First-principles data

r2SCAN on HSE06 geometries gives a defect pair of a Ga dopant on a Ge site and a missing O atom in rutile GeO2 [P42/mnm] (charge 0, spin 1/2, about Cs symmetry, nucleus: Ga with 5 O at 1.86 to 1.95 Å, part of the defect, 2.95 Å from the atom with the most spin) (remark: this charge is never the stable one) a ⁶⁹Ga quadrupolar coupling constant CQ of 24.4 MHz and a ∫(ρ↑ − ρ↓) dV over the atom's Voronoi cell of 0.075 electrons. r2SCAN on HSE06 geometries predicts that a defect pair of an Al dopant on a Ga site and a Ca dopant on a Ga site in beta-Ga2O3 [C2/m] (charge +1, spin 1, on the Ga site with 6 O at a mean 2.00 Å and the Ga site with 6 O at a mean 2.00 Å, about C1 symmetry, nucleus: Ga with 6 O at 1.93 to 2.07 Å, 2.07 Å from the atom with the most spin) has a ⁶⁹Ga quadrupolar coupling constant CQ of 13.1 MHz and a ∫(ρ↑ − ρ↓) dV over the atom's Voronoi cell of -0.006 electrons. PBEsol on HSE06 geometries predicts that a Re dopant on a Ga site in GaN (charge +3, spin 1/2, about Cs symmetry, nucleus: Ga with 4 N at 1.91 to 2.08 Å, 3.25 Å from the atom with the most spin, mean of 2 alike) has a ⁶⁹Ga quadrupolar coupling constant CQ of 41.3 MHz and a ∫(ρ↑ − ρ↓) dV over the atom's Voronoi cell of 0.013 electrons. PBEsol on HSE06 geometries predicts that F on O's site next to Ga on Zr's site in monoclinic ZrO2 [P21/c] (charge -1, spin 1/2, on the O site with 3 Zr at a mean 2.09 Å, about C1 symmetry, nucleus: Ga with 3 O at 1.92 to 2.07 Å, part of the defect and with the most spin) (remark: this charge is never the stable one) has a ⁶⁹Ga quadrupolar coupling constant CQ of -19.7 MHz and a ∫(ρ↑ − ρ↓) dV over the atom's Voronoi cell of 0.412 electrons. HSE06 gives W on Ga's site in InGaZnO4 [P2/m] (Ga and Zn ordered in rows, charge +2, spin 1/2, about Cs symmetry, nucleus: Ga with 5 O at 1.85 to 2.14 Å, 3.4 Å from the atom with the most spin, mean of 2 alike) (remark: sensitive to the k-mesh) a ⁶⁹Ga quadrupolar coupling constant CQ of 27.1 MHz, a quadrupole asymmetry parameter of 0.69, a ∫(ρ↑ − ρ↓) dV over the atom's Voronoi cell of 0.002 electrons and a spin-up minus spin-down s occupation in the atom's PAW sphere of 0.001 electrons. DD-PBE0 on HSE06 geometries predicts that a defect pair of a Ga dopant on a Si site and K in an interstitial position in α-quartz SiO2 [P3221] (charge +1, spin 1/2, about C1 symmetry, nucleus: Ga with 4 O at 1.75 to 1.93 Å, part of the defect, 1.93 Å from the atom with the most spin) (remark: HSE06, which gave the structure, may spread the hole too far) has a ⁶⁹Ga quadrupolar coupling constant CQ of 56.9 MHz and a ∫(ρ↑ − ρ↓) dV over the atom's Voronoi cell of -0.011 electrons. r2SCAN on HSE06 geometries gives Ga on Al's site next to interstitial O in alpha-Al2O3 [R-3c] (charge +1, spin 1/2, about C1 symmetry, nucleus: Ga with 5 O at 1.82 to 2.07 Å, part of the defect, 2.5 Å from the atom with the most spin) a ⁶⁹Ga quadrupolar coupling constant CQ of 22.8 MHz and a ∫(ρ↑ − ρ↓) dV over the atom's Voronoi cell of -0.002 electrons.